First-principles data

Ti4NiPt in P4/mmm, 1 + 1 superlattice / LAK (remark: doubtful: it includes the strain energy of another functional's geometry) / energy of formation -0.5 eV per atom
Ni3Li intermetallic in Pm-3m, #221 / DFT (PBEsol) / energy of formation 0.1 eV per atom
Pt4CuAl3 intermetallic in Pmmm, #47 / MACE-MPA-0 (machine-learned potential) / energy of formation -0.9 eV per atom
chromium carbide (CrC) in P6_3/mmc, #194 / DFT (LDA) (remark: doubtful: it includes the strain energy of another functional's geometry) / energy of formation -0.1 eV per atom
zirconium molybdenum magnesium carbide (ZrMoMgC) in P6_3mc, #186 / OFR2 (remark: doubtful: it includes the strain energy of another functional's geometry) / energy of formation -0.3 eV per atom
calcium magnesium selenide (CaMg2Se3) in P-3m1, #164 / hybrid DFT (HSE06) / energy of formation -1.7 eV per atom
hafnium vanadium sulfide (HfVS4) in P-3m1, #164 / rMS-RPBEl (remark: doubtful: it includes the strain energy of another functional's geometry) / energy of formation -1.1 eV per atom
ZnCdSb2P2 in Pm, #6, SL with (m, n) = (2, 2) / MS0 (remark: doubtful: it includes the strain energy of another functional's geometry) / energy of formation 0.3 eV per atom